First-principles data

ZrGe2O6 (space group P-31m, no. 162); r2SCAN meta-GGA; C13: 156.5 GPa; C33: 324.5 GPa; C44: 149.8 GPa; ν_H: 0.273; v_L (polycrystal): 8.302 km s⁻¹; transverse wave speed c_T in a polycrystalline solid: 4.641 km s⁻¹
Cd2RbCsP2 (space group P-3m1, no. 164); GGA-PBEsol; C13: 10.16 GPa; C33: 40.05 GPa; C44: 13.82 GPa; ν_H: 0.239; v_L (polycrystal): 3.602 km s⁻¹; transverse wave speed c_T in a polycrystalline solid: 2.110 km s⁻¹
PbCdAs2 (space group P-4m2, no. 115); vdW-DF2; C13: 27.40 GPa; C33: 43.02 GPa; C44: 18.30 GPa; ν_H: 0.326; v_L (polycrystal): 2.984 km s⁻¹; transverse wave speed c_T in a polycrystalline solid: 1.515 km s⁻¹
Ti2MnFeRu4 (space group I4/mmm); GGA-PBEsol; C13: 172.6 GPa; C33: 369.7 GPa; C44: 129.8 GPa; highest spin moment of any atom: 3.036 μB; ν_H: 0.289; v_L (polycrystal): 6.413 km s⁻¹